According to r2SCAN-L, RuSF (P3m1, #156) has a magnetization M of 0.2 μB per atom.

At the GGA-PBEsol level, ZrIr2Ga (I4/mmm, #139) shows an elastic Debye temperature θD of 315.3 K.

At the r²SCAN level, Al4BAs3Sb2 (R3m, #160) (at a pressure of 2 GPa) shows a ΔV/V of -2.741 %.

At the r²SCAN level, ordered InAs0.2Sb0.8 (I-4m2, #119) shows a heat of formation of -0.3 eV/atom.

At the GGA-PBEsol level, Sr2MgCrO6 (I4/m, #87) (remark: doubtful) shows an elastic Debye temperature θD of 519.9 K.

According to MACE-MPA-0 (machine-learned potential), double antiperovskite Na6OSI2 (remark: without LO-TO splitting) has an ω_max(Γ) of 323 1/cm.

According to SCAN+rVV10, MnAg2AuS4 (I-42m) has a magnetization M of 0.3 μB per atom.

According to r2SCAN+rVV10, SnMgTe2 (P3m1, #156) has a lowest q = 0 optical phonon frequency ν_opt (minus sign if imaginary) of 22.09 1/cm.